- In2TeSe (No. 123), neutral interstitial Se (Se(i)), 32-atom cell: PBE maximum host-atom displacement 0.586 Å
- niobium diphosphide (No. 12), neutral P monovacancy (V(P)) (4-fold site), 36-atom cell: PBEsol maximum host-atom displacement 0.200 Å
- L12 Ni3Fe (No. 221), neutral H at an interstitial site (H(i)), 32-atom cell: LDA maximum host-atom displacement 0.034 Å
- RbTiPBr2 (No. 187), neutral Cu at an interstitial site (Cu(i)), 35-atom cell: PBEsol maximum host-atom displacement 0.238 Å
- Si3C2Ge (No. 25), neutral Si monovacancy (V(Si)) (site 2 of 4), 24-atom cell: PBEsol maximum host-atom displacement 0.410 Å
- zincblende SiGe, neutral interstitial Ge (Ge(i)), 54-atom cell: PBEsol maximum host-atom displacement 1.532 Å
- GeSi2C2Sn (P3m1), neutral Si vacancy (4-fold site), 24-atom cell: r2SCAN maximum host-atom displacement 0.354 Å
- PtTe (No. 166), neutral N at an interstitial site (N(i)), 28-atom cell: PBEsol maximum host-atom displacement 0.294 Å
- 2H-molybdenum disulphide (No. 194), neutral interstitial S (S(i)), 24-atom cell: rev-vdW-DF2 maximum host-atom displacement 0.982 Å
- WMoCuAl5 (Cmmm), neutral N interstitial, under +1.5% of biaxial strain in the (110) plane (on the ordered crystal's own axes), 32-atom cell: PBE maximum host-atom displacement 0.279 Å
- rock-salt TiN (Fm-3m), neutral O interstitial, 32-atom cell: r2SCAN maximum host-atom displacement 0.304 Å
- MgZnSn2O6 (No. 146), neutral interstitial Zn (Zn(i)), 40-atom cell: PBEsol (remark: doubtful: the result may have an error that comes from the set-up or the analysis) maximum host-atom displacement 1.808 Å